Simulation summary

Q: What does r2SCAN give for RbPO3 (P21/c)?
A: The computed VBM–CBM gap is 6.06 eV.

Q: What does r2SCAN give for Na3Si3N5 (P-1)?
A: The atomic volume is 11.8 Å3/atom.

Q: What does r2SCAN give for YZrNi2P2 (P-3m1)?
A: The atomic volume is 15.8 Å3/atom.

Task: estimate the DD-r²SCANH with spin-orbit coupling result for β-GaN.
Answer: DD-r²SCANH Eg(min. direct) − Eg(fundamental) 0.00 eV

Q: What does r2SCAN give for ilmenite-type ZnSnO3 (R-3)?
A: The Sn s contribution to the conduction band minimum is 31.4 %.

Q: What does r2SCAN give for Zr2TaGe2 (zirconium tantalum germanide) (P4/mbm)?
A: The bulk modulus B0 is 156 GPa.

Task: estimate the HSE06 result for NdBi3O4Cl4 (Pmm2) (remark: 4f moments left out).
Answer: net magnetic moment μ 0.00 Bohr magnetons per atom

Q: What does Boltzmann equation in r²SCAN, with Ba's mass set to 87.6 give for ordered Ba0.25Sr0.75O (Cmmm) (temperature: 300, mass of: Ba, mass: 87.6)?
A: The coherence fraction κC/(κP + κC) at 300 K from r2SCAN BTE calculations with one element's mass modified is 8.00 %, the four-phonon contribution to the total scattering rate of heat-carrying phonons at 300 K with one element's mass modified (BTE, r2SCAN) is 12.0 %, the mean free path Λ50 at which the normalized cumulative κ_lat reaches 0.5 (r²SCAN BTE, one element's mass modified, T = 300 K) is 28.8 nm, the κL along a at 300 K (BTE, r2SCAN, one element's mass modified) is 4.85 W m-1 K-1, the κL along b at 300 K (r2SCAN, phonon BTE, modified mass for one element) is 4.52 W m-1 K-1 and the lattice thermal conductivity along the c axis at 300 K (BTE, r2SCAN, one element's mass modified) is 5.01 W m-1 K-1.

Q: What does r²SCAN+rVV10 give for AgMg3Se4 (silver magnesium selenide) (I-42m)?
A: The hyperbolic window width ΔE is 0.22 eV, the metric chroma (C*) is 12, the color coordinate L* is 36, the color coordinate a* is 0.00, the b* is -12 and the lowest plasma energy Ep over electric-field directions is 0.98 eV.

Q: What does r2SCAN give for Y3GaS6 (yttrium gallium sulfide) (Cmc21)?
A: The ε∞ (r2SCAN) is 5.94.

Q: What does r2SCAN give for the Dy-Pt-Ga compound Dy3Pt5Ga6 (Pmmn)?
A: The formation energy per atom is -1.06 eV per atom.

Q: What does r2SCAN give for Zr3ZnN (zirconium zinc nitride) (Cmcm)?
A: The shear elastic modulus is 84 GPa and the Young's modulus E is 210 GPa.

Task: estimate the r²SCAN+rVV10 result for Bi8Se3 (R-3m).
Answer: atomic volume 32.3 Å3/atom

Task: estimate the HSE06 result for Gd2Ni2Cl (gadolinium nickel chloride) (P-6m2).
Answer: computed VBM–CBM gap 0.00 eV

Q: What does r2SCAN give for B3 BeSe?
A: The e-ph coupling parameter for 0.1 doped holes per atom using the r²SCAN functional is 0.50, the ω_log (r2SCAN, 0.1 holes/atom) is 27.7 meV, the r2SCAN-based critical temperature for superconductivity in anisotropic theory under p-type doping of 0.1 holes per atom is 3.2 K and the r2SCAN superconducting transition temperature at a doping of 0.1 holes per atom is 3.2 K.

Task: estimate the r2SCAN result for Hf2PbC (hafnium lead carbide) (P63/mmc).
Answer: atomic volume 17.9 Å3/atom

Q: What does the Wannier-Mott model (on r²SCAN's masses and permittivity) give for Y2ZnS4 (yttrium zinc sulfide) (Pnma) (remark: by the Wannier-Mott model)?
A: The computed exciton binding energy included in the optical gap is 0.14 eV.

Task: estimate the r2SCAN result for the Zr-Fe-Pt compound Zr4FePt (I422).
Answer: atomic volume 19.9 Å3/atom

Task: estimate the r²SCAN+U result for ZnMnTeO6 (P-31c).
Answer: computed direct band gap 2.55 eV and computed band gap in the presence of spin-orbit coupling 2.53 eV

Q: What does r²SCAN+rVV10 give for Sc5Si2Te (I4/mcm)?
A: The net magnetic moment μ is 0.39 Bohr magnetons per atom.

Q: What does r2SCAN give for Ti8Al4CN3 (P-3m1) (anion: N)?
A: The reaction energy for hydrolysis to NH3 is -2.19 eV per H₂O.

Task: estimate the HSEsol result for ZnAlPSe (R3m) (no spin).
Answer: atomic volume 21.2 Å3/atom

Q: What does PBEsol give for the (100) surface plane of Ta-V compound TaV3 (Fm-3m)?
A: The surface energy γ is 2.71 J m-2.

Q: What does r2SCAN give for Ca3Ag4Al7 (C2/m)?
A: The computed VBM–CBM gap is 0.00 eV.

Task: estimate the r2SCAN result for the Li-Ag compound Li3Ag (Pmmn).
Answer: root mean square Fermi velocity 7.99 10⁵ m/s, a-axis plasma frequency 6.08 eV, ωp,b 5.83 eV and ħω_p,c 5.83 eV

Q: What does Eliashberg theory (on r²SCAN's linear response, with PBEsol's spin-orbit correction) give for YPtGa (Pnma)?
A: The product λ⟨ω²⟩ of EPC constant and mean square phonon frequency is 85.3 meV² and the logarithmic moment ω_log of the Eliashberg spectral function at the r2SCAN level, after any spin-orbit correction is 10.7 meV.

Task: estimate the r²SCAN+rVV10 result for CaLa2S4 (calcium lanthanum sulfide) (I-42d).
Answer: atomic volume 23.2 Å3/atom

Task: estimate the HSE06 result for spinel CdIn2S4 (temperature: 300).
Answer: lattice thermal conductivity along the most conductive direction at 300 K from the Boltzmann transport equation with HSE06 5.80 W m-1 K-1, mean lattice contribution to the thermal conductivity at 300 K with all elements monoisotopic (Boltzmann equation, HSE06) 5.82 W m-1 K-1, fractional four-phonon scattering rate Γ4/Γ_tot of heat-carrying phonons at 300 K from the HSE06 Boltzmann transport equation (BTE) 9.7 %, MFP below which phonons contribute 50% of κ_lat at 300 K (HSE06, BTE) 161.5 nm, lattice contribution to the a-axis thermal conductivity at 300 K (HSE06 + BTE) 5.80 W m-1 K-1 and lattice contribution to the thermal conductivity along b at 300 K (Boltzmann transport, HSE06 hybrid functional) 5.80 W m-1 K-1

Task: estimate the r²SCAN+rVV10 result for ZrI2 (zirconium iodide) (R3m).
Answer: phononic thermal conductivity κph parallel to the crystallographic a axis at 300 K from the BTE at the r2SCAN level 13.14 W m-1 K-1, κph(300 K) parallel to b from the Peierls–Boltzmann equation at the r²SCAN level 13.14 W m-1 K-1, lattice contribution to the c-axis thermal conductivity at 300 K from Boltzmann transport theory at the r2SCAN level 1.22 W m-1 K-1, MFP below which phonons contribute 50% of κ_lat at 300 K (r²SCAN, BTE) 70.8 nm, directionally averaged lattice thermal conductivity κl at 300 K for a monoisotopic composition (Peierls–Boltzmann equation, r2SCAN) 9.23 W m-1 K-1 and Γ_4ph/Γ_total of heat-carrying phonons at 300 K (r2SCAN, BTE) 4.8 %

Q: What does r2SCAN give for the (301) surface plane of Sr-Pd-Au compound SrPd2Au4 (I4/mmm)?
A: The surface energy γ is 1.04 J m-2.

Q: What does HSE06 give for BaSnS2 (barium tin sulfide) (P21/c)?
A: The lattice contribution to the a-axis thermal conductivity at 300 K (HSE06 + BTE) is 1.53 W m-1 K-1, the lattice contribution to the thermal conductivity along b at 300 K (Boltzmann transport, HSE06 hybrid functional) is 0.72 W m-1 K-1, the lattice thermal conductivity along the c axis at 300 K (BTE, HSE06) is 1.54 W m-1 K-1, the MFP below which phonons contribute 50% of κ_lat at 300 K (HSE06, BTE) is 14.3 nm, the mean lattice contribution to the thermal conductivity at 300 K with all elements monoisotopic (Boltzmann equation, HSE06) is 1.25 W m-1 K-1 and the fractional four-phonon scattering rate Γ4/Γ_tot of heat-carrying phonons at 300 K from the HSE06 Boltzmann transport equation (BTE) is 8.7 %.

Q: What does r²SCAN, with independent particles give for the Y-Ir-Al compound Y3Ir3Al (Cmcm)?
A: The imaginary refractive index k of the film at 365 nm is 2.49 and the film refractive index at 365 nm is 2.57.